DFT-r2SCAN gives a Ga DB backed by three N atoms near the interface of Si3N4 with the polar faces of Al0.25Ga0.75N (0.6 Å into the Al0.25Ga0.75N from interface 1, the metal face, (0001), of Al0.25Ga0.75N against Si3N4, total charge 0, reaction: among the atoms of Ga• + HF, a step that breaks Al-H and N-H and forms H-H) (remark: one path at one site in one model; a carrier stays in the bands, so the reacting atoms have another charge; not checked against measurements) a reaction energy for infinitely separated reactants and products of -0.34 eV.